## Au₄Ga₃Y₂Zn in P4̄m2
r2SCAN results
E_form: -0.6 eV per atom

## Yb2CuGe6 in C2/m
r2SCAN results
E_form: -0.4 eV per atom

## O₁₂SbTl₂U₃ in C2/m
r2SCAN+U results
E_form: -2.6 eV per atom

## platinum disulphide in P2₁/c
r2SCAN+rVV10 results
E_form: -0.4 eV per atom
measured: PtS2 (P-3m1): formation enthalpy -108.8 kJ/mol

## AgSn₂ in I4/mmm
r2SCAN results
E_form: 0.2 eV per atom

## MgMn₄Ti₅ in P4/mmm
r2SCAN results
E_form: -0.1 eV per atom

## BaCu₆Ge₂ in P4/mmm
r2SCAN results
E_form: -0.1 eV per atom

## AgTeO4 in P-1
r2SCAN results
E_form: -0.7 eV per atom

## F₅Hg₂Na in Cmcm
r2SCAN results
E_form: -1.9 eV per atom

## FSiSr in R3̄m
r2SCAN results
E_form: -2.3 eV per atom

## Br₇GaS in Pc
r2SCAN+rVV10 results
E_form: -0.5 eV per atom

## Ge₂InY₃ in Pnma
r2SCAN results
E_form: -0.7 eV per atom